{"formula": "4H-SiC", "sg": "P6₃mc", "case": "vanadium substitutional on Si complexed with a Cl substitutional on C, 4H polytype, charge +2, spin 1, on the quasi-cubic site of C and the quasi-cubic site of Si, about C3v symmetry, nucleus: Si with 4 C at 1.84 to 1.91 Å, 3.17 Å from the atom with the most spin, mean of 6 alike", "xc": "HSE06", "net unpaired spin inside the atomic Voronoi polyhedron [electrons]": 0.004, "spin-up minus spin-down s occupation in the atom's PAW sphere [electrons]": 0.001, "PAW-sphere p spin population of the atom [electrons]": 0.001}
{"formula": "HfSiO₄", "sg": "I4₁/amd", "case": "Ti substitutional on Hf complexed with a P substitutional on Si, charge -2, spin 1/2, about C1 symmetry, nucleus: Si with 4 O at 1.62 to 1.63 Å, 3.46 Å from the atom with the most spin", "xc": "PBEsol on HSE06 geometries", "net unpaired spin inside the atomic Voronoi polyhedron [electrons]": 0.002}
{"formula": "GaN", "case": "Pt substitutional on Ga, charge -1, spin 1, about C3v symmetry, nucleus: Ga with 4 N at 1.93 to 1.95 Å, 6.38 Å from the atom with the most spin, mean of 6 alike", "xc": "PBEsol on HSE06 geometries", "net unpaired spin inside the atomic Voronoi polyhedron [electrons]": 0.002}
{"formula": "anatase (TiO₂)", "case": "Cr substitutional on Ti, charge 0, spin 1, about C2v symmetry, nucleus: Ti with 6 O at 1.86 to 2.04 Å, 3.02 Å from the atom with the most spin, mean of 2 alike", "xc": "PBEsol on HSE06 geometries", "net unpaired spin inside the atomic Voronoi polyhedron [electrons]": 0.016}
{"formula": "baddeleyite-type HfO₂", "case": "Zr substitutional on Hf complexed with a Ta substitutional on Hf, charge -1, spin 1, about C1 symmetry, nucleus: Zr with 7 O at 2.06 to 2.29 Å, part of the defect, 3.33 Å from the atom with the most spin", "xc": "r2SCAN on HSE06 geometries", "net unpaired spin inside the atomic Voronoi polyhedron [electrons]": 0.075}
{"formula": "GaAs", "case": "Au substitutional on Ga, charge +1, spin 3/2, about C3v symmetry, nucleus: As with 3 Ga at 2.46 to 2.47 Å and 1 Au at 2.53 Å, 2.53 Å from the atom with the most spin", "xc": "PBEsol on HSE06 geometries", "remark": "the ground state is unsure; not a gapped ground state in this method", "net unpaired spin inside the atomic Voronoi polyhedron [electrons]": 0.279}
{"formula": "hexagonal La₂O₃", "sg": "P-3m1", "case": "Ti substitutional on La, charge 0, spin 1/2, about Cs symmetry, nucleus: La with 7 O at 2.34 to 2.73 Å, 3.42 Å from the atom with the most spin, mean of 2 alike", "xc": "HSE06", "net unpaired spin inside the atomic Voronoi polyhedron [electrons]": 0.001, "f-projected spin magnetization within the atom's PAW sphere [electrons]": 0.001}
{"formula": "C", "sg": "Fd-3m", "case": "Ru on C's site, charge +1, spin 1/2, about D2d symmetry, nucleus: Ru with 12 C at 1.82 to 2.58 Å, part of the defect and with the most spin", "xc": "HSE06", "net unpaired spin inside the atomic Voronoi polyhedron [electrons]": 0.789, "spin-up minus spin-down s occupation in the atom's PAW sphere [electrons]": 0.007, "PAW-sphere p spin population of the atom [electrons]": -0.003, "integrated d spin density inside the atomic PAW sphere [electrons]": 0.770, "f-projected spin magnetization within the atom's PAW sphere [electrons]": -0.001}